r²SCAN+rVV10 gives the etch step (*N)2(*NH)SiF + HF(g) + NH3(g) → (*N)2SiF2···*NH2 + NH3(g) (HF adding across the Si-N back bond (to *NH), with NH3 as the proton's relay) on β-Si3N4(0001) terminated with 6.0 OH/nm² and 6.0 NH/nm² (periodic surface cell, 1.50 nm² in area) (remark: a proton is already shared or passed in the adsorbed state; the surface is metastable, as it has a lower form) a zero-point correction to the co-adsorption energy of both molecules before reaction of 0.18 eV.